First-principles data

Cd2Bi2O7 in C2/m | PET-MAD-S 1.6 (machine-learned potential) | G$_{VRH}$ 22.36 GPa | aggregate Young's modulus Y (VRH) 60.26 GPa | Poisson's ratio (Voigt–Reuss–Hill average) 0.347 | longitudinal acoustic velocity (polycrystalline average) 3.731 km s⁻¹ | polycrystalline transverse sound velocity 1.805 km s⁻¹ | Debye temperature from elastic constants 236.8 K
B1 lanthanum monosulfide | PET-OMat-S (machine-learned potential) | G$_{VRH}$ 30.85 GPa | aggregate Young's modulus Y (VRH) 81.74 GPa | single-crystal elastic constant C11 182.9 GPa | single-crystal elastic constant C12 25.12 GPa | single-crystal elastic constant C44 14.46 GPa | Poisson's ratio (Voigt–Reuss–Hill average) 0.325
Hf$_{6}$CN$_{5}$ in C2/m | PET-OMAD-S (machine-learned potential) | G$_{VRH}$ 164.7 GPa | aggregate Young's modulus Y (VRH) 408.5 GPa | Poisson's ratio (Voigt–Reuss–Hill average) 0.240 | longitudinal acoustic velocity (polycrystalline average) 5.893 km s⁻¹ | polycrystalline transverse sound velocity 3.447 km s⁻¹ | Debye temperature from elastic constants 504.1 K
GaBaLiF$_{6}$ in P312 | GGA-PBE | G$_{VRH}$ 22.01 GPa | aggregate Young's modulus Y (VRH) 57.53 GPa | single-crystal elastic constant C11 77.49 GPa | single-crystal elastic constant C12 32.57 GPa | single-crystal elastic constant C13 36.19 GPa